Calculated properties

compound	system	functional	remark	nuclear quadrupole coupling constant C_Q of ¹⁷O [MHz]	asymmetry parameter η of the electric field gradient tensor
a-InGaZnO4 cooled at a rate of 3 × 10¹² K/s	O atom (bonded to 1 Ga and 2 Zn; 3.42 Å from the defect) at interstitial H (charge +1; as a hydroxyl; nearest metals Zn at 2.3 Å, Ga at 2.4 Å, In at 2.5 Å, In at 2.8 Å and Zn at 3.0 Å)	r2SCAN	such values missed their lab check; a learned potential made the glass; includes a lasting rearrangement of the glass	3.35	0.41